Calculated properties

Compound, Case, Method, Remark, Activation barrier from the adsorbed state [eV], ΔE‡ relative to the separated reactants [eV]
"methylated amorphous SiO2 (a model of SiOCH), with 2.8 Si-CH3 and 1.4 OH per nm²", "reaction O-H* + SiH2I2 → O-SiHI2* + H2, 1.45 nm² cell", HSE06-D3(BJ)//r2SCAN+rVV10, r2SCAN+rVV10 missed its lab check on barriers; one patch of a glass that a learned potential made; the slab may have a lower form, 1.60, 0.76